{"compound": "Cu2O(100) slab with 5.6 bridge-bonded OH per nm² (native Cu oxide model)", "system": "reaction O-H* + HfCpCl3 → O-HfCl3* + CpH (HfCpCl3 = trichloro(cyclopentadienyl)hafnium), surface cell area 1.43 nm², p = 10 Pa", "method": "transition-state theory on r²SCAN+rVV10", "remark": "this method missed its lab check on sticking probabilities; includes a rearrangement of the surface; with estimated vibrations", "log10 of the frequency factor for reaction of the adsorbed molecule in s⁻¹ at 250 °C": 12.9, "log10 of the rate constant from the adsorbed state in s⁻¹ at 250 °C": 4.3}
{"compound": "isolated neutral Rb–Sn diatomic system", "system": "lowest electronic state found, classical scattering, repulsive part of the potential, vs. center-of-mass energy", "method": "scalar-relativistic CCSD(T)", "remark": "not checked against measurements", "transport cross section at 100 eV [Å²]": 5.38, "transport cross section at 300 eV [Å²]": 3.28, "transport cross section at 1000 eV [Å²]": 1.82, "transport cross section at 3000 eV [Å²]": 0.951}
{"compound": "gas-phase reaction MoO2Br2 + Si(OH)(OSiH3)3 → MoO2(OSi(OSiH3)3)Br + HBr", "system": "second reactant: a molecular model of a lone silanol; surface modeled: silica", "method": "transition-state theory with Eckart tunneling on PW6B95-D3(BJ)//ωB97X-D3(BJ)", "remark": "not checked against measurements", "log₁₀ of the second-order rate constant (cm³ molecule⁻¹ s⁻¹) in the infinite-pressure limit at 100 °C": -21.4, "log₁₀ of the second-order rate constant (cm³ molecule⁻¹ s⁻¹) in the infinite-pressure limit at 200 °C": -20.6, "log₁₀ of the second-order rate constant (cm³ molecule⁻¹ s⁻¹) in the infinite-pressure limit at 300 °C": -20.0, "log₁₀ of the second-order rate constant (cm³ molecule⁻¹ s⁻¹) in the infinite-pressure limit at 400 °C": -19.5}
{"compound": "HCOOH adsorbed on the Mo (111) facet", "method": "r²SCAN+rVV10//rev-vdW-DF2", "remark": "the same calculation in rev-vdW-DF2 missed its lab check", "adsorption energy (negative values indicate binding) [eV]": -1.97, "formation energy referenced to gas-phase H2O, CH4 and H2 [eV]": 0.28}
{"compound": "Ru(CH3C(CH2)C(CH2)CH2)* → Ru* + CH3C(CH2)C(CH2)CH2* on the Al-terminated RuAl(100) surface", "method": "RPBE//rev-vdW-DF2", "remark": "DFT didn't follow the whole path", "ETS − EIS, with the adsorbed reactant as initial state [eV]": 1.32}
{"compound": "amorphous mixed oxide of indium, gallium and zinc in the atomic proportions 2:2:1", "system": "O atom (bonded to 3 In and 1 Zn; 3.46 Å from the defect) at interstitial H (charge -1; as a hydroxyl; nearest metals Zn at 2.3 Å, Zn at 2.4 Å, Ga at 2.7 Å, Zn at 2.7 Å and Ga at 2.7 Å)", "method": "DFT (r2SCAN)", "remark": "such values missed their lab check; a learned potential made the glass; the structure isn't a minimum in HSE06; metals trap two of the electrons, and in HSE06 such forms are almost never as stable as charge +1", "¹⁷O NMR quadrupolar coupling parameter C_Q [MHz]": -3.33, "electric-field-gradient (EFG) asymmetry η": 0.84}
{"compound": "adsorbate-free Cu(111)", "system": "Br atom (bonded to Al) of intact adsorbed AlBr3, θ = 1.14 nm⁻²", "method": "RPBE ΔSCF on r²SCAN+rVV10 geometries", "remark": "not checked against measurements", "ΔBE(Br 3d5/2) vs. Br bonded to Al in AlBr3(g) (adsorbate-free surface work function Φ added) [eV]": -2.69}
{"compound": "GaAl7N8", "space_group": "Cm", "system": "P on Ga's site, an ordered alloy", "method": "DD-RSH-CAM", "P–N nearest-neighbour bond length for charge +2 [Å]": 1.68, "displacement of P from the lattice site in charge state +2 [Å]": 0.00, "P–N nearest-neighbour bond length for charge 0 [Å]": 1.76, "displacement of P from the lattice site in charge state 0 [Å]": 0.09}